Computed values

Crystal; Symmetry; Case; Theory; Remark; Result; expt.
cotunnite-type calcium fluoride; -; -; r2SCANh; -; calculated direct gap Eg,dir 9.710 eV; CaF2 (fluorite, Fm-3m): smallest direct gap 11.7 eV (single crystal, Γ15-Γ1 interband transition, above exciton peak, reflection spectra)
HgIn2LaSi; I4mm, #107; -; PET-OMat-S (machine-learned potential); -; lowest Γ-point phonon frequency excluding acoustic modes (imaginary reported as negative) 41.87 cm^-1; -
TlSiP; R3m; -; DFT-r2SCAN; -; lowest Γ-point phonon frequency excluding acoustic modes (imaginary reported as negative) 31.23 cm^-1; -
Ti2HfS6; P-31m, #162; -0.5% biaxial strain in the (0001) plane; r2SCAN+D3(BJ); -; lowest Γ-point phonon frequency excluding acoustic modes (imaginary reported as negative) 72.57 cm^-1; -
SrGeF6 (strontium hexafluorogermanate); Fm-3m, #225; -; DFT-HSE06; -; calculated energy gap 8.68 eV; -
ZnSr2O3; Pnma, #62; -1% biaxial strain in the (100) plane; DFT-PBEsol; without LO-TO splitting; ω_max(Γ) 519 cm^-1; -
ZnPdLaSi2; I-4m2, #119; on the lattice of LaPdZnGe2; optB88-vdW; -; D(E) averaged from about 0.2 eV below to about 0.2 eV above EF 0.259 states/eV per atom; -
ZnIr2Ge; P4/mmm, #123; -; DFT-r2SCAN; -; average volume per atom 13.8 Å3/atom; -
Nb4Ta; R-3m, #166; -; DFT-r2SCAN; -; "density 10.18 g/cm3; nearest-neighbor distance averaged over all atoms 2.837 Å; lattice parameter a 4.674 Å; c-axis length 14.29 Å; average nearest-neighbor distance at the 8-coordinate Nb site 2.858 Å"; -
VB2; R-3m; on the lattice of WB2; DFT-r2SCAN; -; "nearest-neighbor distance averaged over all atoms 1.955 Å; average nearest-neighbor distance at the 8-coordinate V site 2.312 Å"; -
InGaAl2P4; P-4m2; -; DFT-HSE06; -; calculated energy gap 2.27 eV; -
VTiSiC3; P3m1; -; vdW-DF2; -; D(E) averaged from about 0.2 eV below to about 0.2 eV above EF 0.494 states/eV per atom; -
CoBiS; Pmn21; -; HSE12s; doubtful; calculated energy gap 0.34 eV; -
Ag5Hf; P4/mmm, #123; -; mBEEF; -; average volume per atom 17.9 Å3/atom; -
Ge3Sb2Se2Te4; R3m, #160; -; HSE12s; -; calculated energy gap 0.18 eV; -
Pt2IrMo3; P4/mmm, #123; -; PET-OMat-S (machine-learned potential); -; E_f -0.30 eV/atom; -